Compound  Symmetry  Theory  Optical constant k of the film at 193 nm  Thin-film refractive index (n) at λ = 193 nm
Sc2SiSe  Cmcm  r2SCAN, with independent particles  2.19  1.97